Computed values

Compound & Symmetry & Case & Functional & off-center displacement of S [angstrom] \\
\hline
copper & Fm3̄m & O-S pair (interstitial O and S on Cu's site), 3.85 Å pair in a 108-site cell, 1 host atom common to both first shells, O–Cu coordination number 6 & r²SCAN & 0.18 \\